Simulation summary

We ran r2SCAN+rVV10 on a loss peak (mostly the O-H stretch of hydrogen-bonded OH bonded to Si; the lower in wavenumber of 2 such) in the infrared difference spectrum (after less before, reacting groups only, field normal to the surface, 20 cm-1 line width) of the step B-O-H* + HfCl4 → B-O-HfCl3* + HCl (earlier: BCl3 binds at O-H and loses Cl as HCl, then H2O replaces the grafted group's Cl with OH, releasing HCl (twice)) on α-cristobalite SiO2(101) surface with 4.9 single silanol groups per nm² (cell area 1.6 nm²) (remark: not checked against measurements; the product may have lower forms) and found that its decrease in IR intensity per cell (single-line equivalent, matched by peak height) is 81 km/mol.